DFT results

| compound | symmetry | system | functional | computed E_g^dir [eV] |
|---|---|---|---|---|
| Cd1 O16 W4 Zn3 | P2 | +2% (100) biaxial strain | optB88-vdW | 2.997 |
| Mg1 Se4 Si1 Tl2 | I4̄2m | with the lattice vectors of MgTl₂SiTe₄ | r²SCAN | 1.192 |
| Cs1 Nb1 O3 | P4mm | with the lattice vectors of TlNbO₃ | CAM-B3LYP | 7.267 |
| As2 H2 K3 Rb1 Zn2 | Pm | under uniaxial strain of -2.4% in the [001] direction | HSE06 | 2.566 |